Q: What does GGA-PBEsol give for a neutral Ir vacancy in TaMoIr2 (space group P4/mmm) (32-atom cell)?
A: The mean density of states in a window of roughly ±0.4 eV centred on EF is 0.785 states/eV per atom.

Task: estimate the HSE result for the (100) surface of NbNi2Si2 (space group I4/mmm) (3.6 Å film).
Answer: calculated band gap Eg 0.00 eV

Task: estimate the r²SCAN result for the (100) surface plane of strontium nickel arsenide SrNiAs2 (space group #63) (d_slab = 8.7 Å).
Answer: surface energy per unit area 0.89 J m⁻²

Task: estimate the r²SCAN result for I substituting for S (site 1 of 2) in Sc8As3SeS4 (space group R-3m) (1 in 8).
Answer: ΔE_sub 3.55 eV

Q: What does r2SCAN+rVV10 give for the (100) surface plane of Ta6Nb5 intermetallic (space group #12) (d_slab = 11.7 Å)?
A: The mean density of states in a window of roughly ±0.2 eV centred on EF is 1.220 states/eV per atom.

Q: What does MACE-MPA-0 (machine-learned potential) give for W substituting for Ti (site 2 of 2) in ZrTi4N2 (space group R-3m) (1 in 16)?
A: The ΔE_sub is 1.66 eV.

Q: What does optPBE-vdW give for the (100) surface of Pb3Sn2SSe4 (space group I4/mmm) (8.5 Å film)?
A: The CBM depth below vacuum is 3.76 eV.

Task: estimate the r²SCAN result for the (010) surface plane of Zr5TiZn6 intermetallic (space group #65) (d_slab = 13.8 Å).
Answer: average nearest-neighbor distance ⟨dNN⟩ 2.798 angstrom, z_max − z_min of the slab's atomic positions 11.76 angstrom and minimum interatomic distance 2.743 angstrom